{"compound": "Cr2Ru2O11", "space_group": "R32", "method": "r²SCAN+U+rVV10", "theoretical excess of a free layer's least direct gap over its band gap [eV]": 0.10, "depth of a free layer's highest filled level below the vacuum's [eV]": 8.36, "step in the vacuum level across a free layer [eV]": 0.00, "theoretical excess of a free layer's band gap over the crystal's [eV]": 0.03, "net moment of a free layer [μB per nm²]": 0}